DFT results

* tetragonal Rb2SO2F4 (I4/mmm): MS-PBEl computed band-gap energy 4.7 eV
* trigonal ordered YIn1.5Ga1.5P4 (P3m1): WC computed band-gap energy 0.4 eV
* TeO2 (Fdd2): DFT-r2SCAN computed band-gap energy 3.5 eV [observed: TeO2 (amorphous): optical gap = 3.37 eV]
* Ga2SbS (C2/m): HISS computed band-gap energy 0.0 eV
* orthorhombic ScSbO4 (Cmmm), (010)-plane biaxial strain: -1%: SCAN computed band-gap energy 2.5 eV
* MoRhCu2 (P4/mmm), on the lattice of TiRhCu2: WC computed band-gap energy 0.0 eV
* β-cristobalite silica (I-42d), (001) in-plane biaxial strain of +1.6%, no out-of-plane cell relaxation: DFT-PBEsol computed band-gap energy 5.7 eV [observed: unstrained SiO2 (amorphous, fused silica): band gap = 8.9 eV]
* orthorhombic Zn2MgTe3 (C2221), cell parameters taken from CdZn2Te3: DD-RSH-CAM computed band-gap energy 2.8 eV
* monoclinic PtBa4 (P2/m): DFT-HSE06 computed band-gap energy 0.0 eV
* Sr2BiTaO6 (Fm-3m): WC computed band-gap energy 2.2 eV
* orthorhombic WZr3 (Immm): HSEsol+SOC computed band-gap energy 0.0 eV
* tetragonal RuCo2Ta (P4/mmm): r2SCAN+rVV10 computed band-gap energy 0.0 eV
* monoclinic Ga2Na2OSe3 (C2): PBEsol+D3(BJ) computed band-gap energy 1.7 eV
* WC (P21/m): DFT-HSE06 computed band-gap energy 0.0 eV [observed: WC (P-6m2): band gap = 0 eV (a metal, no gap)]
* L21 AlFe2Ta, P = 4 GPa: LC-ωPBE computed band-gap energy 6.4 eV
* monoclinic B2AsP (Cm): DFT-HSE06 computed band-gap energy 1.8 eV